Simulation summary

Calculations on cubic Ti3V3N (Fd-3m) with r2SCAN yield a magnitude of the N quadrupole coupling constant of 0.093 MHz and a highest pure quadrupole resonance frequency of nitrogen of 0.070 MHz. With r2SCAN, we obtain for NiPd6Cu (P4/mmm) a magnitude of the Cu quadrupole coupling constant of 1.86 MHz and a highest pure quadrupole resonance frequency of copper of 0.929 MHz. With r²SCAN+U+rVV10, we obtain for rhombohedral CaMn3Br8 (R-3m) a magnitude of the Mn quadrupole coupling constant of 6.29 MHz and a highest pure quadrupole resonance frequency of manganese of 1.71 MHz. With r2SCAN, we obtain for tetragonal SrCuZnGe2 (I-4m2) a magnitude of the Cu quadrupole coupling constant of 7.26 MHz, a highest pure quadrupole resonance frequency of copper of 3.63 MHz, a main component Vzz of the EFG tensor at Zn of -2.22 ×10²¹ V/m², a η of the EFG at Zn of 0.00, a magnitude of the Zn quadrupole coupling constant of 6.56 MHz and a highest pure quadrupole resonance frequency of zinc of 1.97 MHz. Calculations on orthorhombic CrRuO4 (Cmmm) with r²SCAN+U yield a magnitude of the Ru quadrupole coupling constant of 55.0 MHz and a highest pure quadrupole resonance frequency of ruthenium of 15.6 MHz. With r2SCAN, we obtain for SrZrNi10 (Pmmm) a magnitude of the Zr quadrupole coupling constant of 38.7 MHz and a highest pure quadrupole resonance frequency of zirconium of 11.5 MHz. Calculations on tetragonal Mn2TaGa (P4/mmm) with r2SCAN yield a magnitude of the Ta quadrupole coupling constant of 1015 MHz, a highest pure quadrupole resonance frequency of tantalum of 217 MHz, a main component Vzz of the EFG tensor at Ga of -6.94 ×10²¹ V/m², a η of the EFG at Ga of 0.00, a magnitude of the Ga quadrupole coupling constant of 28.7 MHz and a highest pure quadrupole resonance frequency of gallium of 14.3 MHz. With r²SCAN+U, we obtain for Cs2KU2Si4O14 (P2/m) a magnitude of the K quadrupole coupling constant of 1.94 MHz, a highest pure quadrupole resonance frequency of potassium of 0.971 MHz, a main component Vzz of the EFG tensor at Si of 2.37 ×10²¹ V/m² and a η of the EFG at Si of 0.96. With r2SCAN, we obtain for BaGaSn3 (I4mm) a magnitude of the Ga quadrupole coupling constant of 6.74 MHz and a highest pure quadrupole resonance frequency of gallium of 3.37 MHz. With r2SCAN, we obtain for cubic Ti6PdIn (Pm-3) a magnitude of the Pd quadrupole coupling constant of 3.72 MHz, a highest pure quadrupole resonance frequency of palladium of 1.12 MHz, a main component Vzz of the EFG tensor at In of 0.86 ×10²¹ V/m², a η of the EFG at In of 0.00, a magnitude of the In quadrupole coupling constant of 16.1 MHz and a highest pure quadrupole resonance frequency of indium of 2.69 MHz. Calculations on cubic Sc12Ni6Pd (Im-3) with r2SCAN yield a magnitude of the Ni quadrupole coupling constant of 26.9 MHz, a highest pure quadrupole resonance frequency of nickel of 15.1 MHz and a main component Vzz of the EFG tensor at Pd of 0.00 ×10²¹ V/m². Calculations on trigonal ordered Hf0.5Ti0.5Fe2 (P-3m1) with r2SCAN yield a magnitude of the Ti quadrupole coupling constant of 3.28 MHz and a highest pure quadrupole resonance frequency of titanium of 0.703 MHz. Calculations on SrInTaO5 (C2/c) with r2SCAN yield a magnitude of the In quadrupole coupling constant of 113 MHz, a highest pure quadrupole resonance frequency of indium of 18.7 MHz, a main component Vzz of the EFG tensor at Ta of -13.7 ×10²¹ V/m², a η of the EFG at Ta of 0.91, a magnitude of the Ta quadrupole coupling constant of 1047 MHz and a highest pure quadrupole resonance frequency of tantalum of 204 MHz. Calculations on hexagonal ordered LaCuGe0.5Si0.5 (P-6m2) with r2SCAN yield a magnitude of the Ge quadrupole coupling constant of 10.2 MHz, a highest pure quadrupole resonance frequency of germanium of 1.70 MHz, a main component Vzz of the EFG tensor at Si of -1.14 ×10²¹ V/m² and a η of the EFG at Si of 0.00. Calculations on hexagonal ZnIn6Sb2 (P-62m) with r²SCAN+rVV10 yield a magnitude of the Sb quadrupole coupling constant of 96.8 MHz and a highest pure quadrupole resonance frequency of antimony of 29.0 MHz. With r²SCAN+rVV10, we obtain for orthorhombic Rb5Sb2Br2 (Cmce) a magnitude of the Br quadrupole coupling constant of 4.24 MHz and a highest pure quadrupole resonance frequency of bromine of 2.20 MHz. Calculations on monoclinic BaBiZnF7 (P21/c) with r2SCAN yield a magnitude of the Bi quadrupole coupling constant of 97.7 MHz, a highest pure quadrupole resonance frequency of bismuth of 15.8 MHz, a main component Vzz of the EFG tensor at Zn of -5.37 ×10²¹ V/m², a η of the EFG at Zn of 0.59, a magnitude of the Zn quadrupole coupling constant of 15.8 MHz and a highest pure quadrupole resonance frequency of zinc of 4.48 MHz. Calculations on trigonal Cs2ZrAs2O6 (P-3m1) with r2SCAN yield a magnitude of the Zr quadrupole coupling constant of 2.76 MHz, a highest pure quadrupole resonance frequency of zirconium of 0.828 MHz, a main component Vzz of the EFG tensor at As of -25.2 ×10²¹ V/m², a η of the EFG at As of 0.00, a magnitude of the As quadrupole coupling constant of 189 MHz and a highest pure quadrupole resonance frequency of arsenic of 94.7 MHz. Calculations on triclinic CuC10N4H4S4Cl2 (P-1) with r²SCAN+rVV10 yield a magnitude of the Cl quadrupole coupling constant of 24.6 MHz and a highest pure quadrupole resonance frequency of chlorine of 12.7 MHz. Calculations on monoclinic LaBeThN3 (P21/m) with r2SCAN yield a magnitude of the Be quadrupole coupling constant of 0.876 MHz, a highest pure quadrupole resonance frequency of beryllium of 0.440 MHz, a main component Vzz of the EFG tensor at Th of -61.5 ×10²¹ V/m², a η of the EFG at Th of 0.59, a magnitude of the Th quadrupole coupling constant of 4624 MHz and a highest pure quadrupole resonance frequency of thorium of 1310 MHz. Calculations on triclinic Cs2Hg3Ge2S8 (P-1) with r²SCAN+rVV10 yield a magnitude of the Ge quadrupole coupling constant of 9.91 MHz and a highest pure quadrupole resonance frequency of germanium of 1.61 MHz. With r²SCAN+rVV10, we obtain for monoclinic Ba3Zn2Sb2As2 (C2/m) a magnitude of the Sb quadrupole coupling constant of 473 MHz, a highest pure quadrupole resonance frequency of antimony of 136 MHz, a main component Vzz of the EFG tensor at As of 5.96 ×10²¹ V/m², a η of the EFG at As of 0.93, a magnitude of the As quadrupole coupling constant of 44.8 MHz and a highest pure quadrupole resonance frequency of arsenic of 25.4 MHz. With r2SCAN, we obtain for tetragonal Ag2SeO4 (silver selenate) (I-42m) a magnitude of the O quadrupole coupling constant of 10.5 MHz and a highest pure quadrupole resonance frequency of oxygen of 3.07 MHz. Calculations on monoclinic NiIr2Zn (C2/m) with r2SCAN yield a magnitude of the Zn quadrupole coupling constant of 16.7 MHz and a highest pure quadrupole resonance frequency of zinc of 4.93 MHz.